First-principles data

With r2SCAN+rVV10, we obtain for Au adatom on free-standing 1H-MoSe2 monolayer with a MoSe_3 vacancy cut from the upper face, one Mo removed with three of its Se neighbours (at the energy maximum along the penetration reaction coordinate) a height above the sheet's mid-plane of -1.40 Å, a Bader charge of Au of -0.23 e, a Hirshfeld moment of Au of 0.08 μB, a net spin moment of 1 μB, a shortest Au-Se distance of 2.58 Å and a shortest Au-Mo distance of 2.71 Å. Calculations on an intermediate of the gas-phase ligand exchange TaBr5 + AlH(CH3)2 → TaHBr4 + Al(CH3)2Br (singlet, with both the old and the new bonds) with ωB97M-V//ωB97X-D3(BJ) (remark: not checked against measurements) yield an enthalpy at 298 K relative to the separated reactants of -140.1 kJ/mol. Calculations on the gas-phase electron–TaOF3 collision process yielding the TaOF2⁺ fragment ion, a neutral F atom and 2 free electrons with ωB97M-V//ωB97X-D3(BJ) (remark: not checked against measurements) yield a thermochemical threshold energy at 0 K of 15.54 eV. Calculations on near-interfacial V_O defect with one Cl atom added, a-HfO2 on a-InGaZn4O7 (0.2 Å into the a-HfO2 from interface 1) with HISS (remark: one site in one model; the defect moves or rebonds away from this site; a lower structure may be missing; not checked against measurements) yield a binding energy (positive if bound) relative to a free Cl atom (Fermi level at the VBM of amorphous InGaZn4O7) of -1.55 eV, a binding energy (positive if bound) relative to a free Cl atom (Fermi level at mid-gap of amorphous InGaZn4O7) of 0.14 eV and a binding energy (positive if bound) relative to a free Cl atom (Fermi level at the CBM of amorphous InGaZn4O7) of 1.84 eV. With ωB97M-V/SMD//B3LYP-D4 with 12 explicit outer waters, we obtain for [TiF5(H2O)]2− in water (S = 1/2 state in an octahedral environment) a total intrinsic atomic orbital charge on the outer waters of -0.40 e. Calculations on an isolated pair of neutral Ge and Ta atoms (lowest electronic state found, head-on collision, by centre-of-mass energy) with scalar-relativistic CCSD(T) (remark: not checked against measurements; lacks spin-orbit coupling, which matters here) yield a distance of closest approach (at 1 eV) of 1.846 Å, a distance of closest approach (at 3 eV) of 1.769 Å, a distance of closest approach (at 10 eV) of 1.610 Å, a distance of closest approach (at 30 eV) of 1.391 Å and a distance of closest approach (at 100 eV) of 1.123 Å. With ωB97M-V with measured sublimation enthalpies and rev-vdW-DF2's formation energy of the solid, we obtain for the reaction 2 Co(iPr-dad)2(g) + 9 Al(CH3)3(g) + 49/6 H2(g) → Co2Al9(s) + 76/9 CH3CHCH2(g) + 8 HCN(g) + 77/3 CH4(g) (iPr-dad: 1,4-diisopropyl-1,4-diazabutadiene) (remark: this method missed its lab check) a reaction enthalpy at 298 K of -4.24 eV. Calculations on wurtzite Al0.67Sc0.33N with 4.17% of the anions replaced by P (fully relaxed, single Al32Sc16P2N46 SQS) with r2SCAN+rVV10 yield an effective coordination number of Al of 3.9, a mean bond length of Al of 1.910 Å, an effective coordination number of Sc of 3.9, a mean bond length of Sc of 2.094 Å, an effective coordination number of N of 3.8 and a mean bond length of N of 1.948 Å. Calculations on hydrogen transfer from adsorbed CHCHCH to the Si-terminated (10-11) surface of hexagonal MoSi2 to form adsorbed CHCCH with harmonic transition-state theory on optB88-vdW//rev-vdW-DF2 (remark: the same calculation in rev-vdW-DF2 missed its lab check on barriers) yield a log10 of the forward rate constant in s⁻¹ (200 °C) of 0.1, a log10 of the forward rate constant in s⁻¹ (300 °C) of 2.4, a log10 of the forward rate constant in s⁻¹ (400 °C) of 4.0 and a log10 of the backward rate constant in s⁻¹ (300 °C, per site at unit coverages) of 3.9. Calculations on C_Si in beta-N4Si3 (defect charge +1, Cs point symmetry) with PBEsol at r2SCAN's lattice yield a mean distance from C to 3 N neighbours (for the defect's C) of 1.399 Å. With r2SCAN+rVV10//rev-vdW-DF2, we obtain for H2_ad on the ruthenium (10-15) facet already bearing Cp ligands at a surface density of 2.4 nm⁻² (periodic surface cell of 1.69 square nanometres) (remark: the same calculation in rev-vdW-DF2 missed its lab check on clean surfaces; the search may have missed a lower arrangement of the layer) an adsorption energy (negative if bound) of -0.70 eV. Calculations on the gas-phase abstraction IrH(CO)4 + OH → Ir(CO)4 + H2O with ωB97M-V//ωB97X-D3(BJ) yield a Eckart tunneling factor at the highest transition state (100 °C) of 1, a Eckart tunneling factor at the highest transition state (200 °C) of 1, a Eckart tunneling factor at the highest transition state (300 °C) of 1 and a Eckart tunneling factor at the highest transition state (400 °C) of 1. With DD-r2SCAN, we obtain for S_O in MgO (minimum-energy configuration at every charge state) (remark: the supercell may bias an open shell's anisotropy; not checked against measurements) a slope of the formation energy with tensile biaxial strain in the (001) plane (charge +1, Fermi level at the valence band top, minimum over orientations) of -253 meV/%, a slope of the formation energy with tensile biaxial strain in the (001) plane (charge +1, Fermi level at the valence band top, maximum over orientations) of -248 meV/%, a slope of the formation energy with tensile strain under uniaxial stress along [110] (charge +1, Fermi level at the valence band top, minimum over orientations) of -170 meV/% and a slope of the formation energy with tensile strain under uniaxial stress along [110] (charge +1, Fermi level at the valence band top, maximum over orientations) of -62 meV/%. With B3LYP-D4/C-PCM, we obtain for the third transition state in the aqueous cleavage of the Ge-H bond of GeH(GeH3)2-H (a cluster model of germanium) by OH⁻ (2 further explicit waters, etchant at 1 mol/L, associative path; at this point: H transfer) a Ge-H distance (bond to the leaving group) of 3.319 Å and a magnitude of the imaginary frequency of 1306 cm-1. Calculations on the gas-phase dissociative electron attachment e⁻ + AlMe(NEt2) → AlMe + NEt2⁻ with CCSD(T)//ωB97X-D3(BJ) (remark: not checked against measurements) yield a thermochemical threshold energy at 0 K of 1.63 eV. Calculations on sulfur ad-atom on a free-standing TiS3 sheet one layer thick with dielectric-dependent range-separated hybrid r2SCAN yield a most stable charge with Fermi level in mid gap of 0.00 e, a highest stable charge of 1 e and a lowest stable charge of 0.00 e.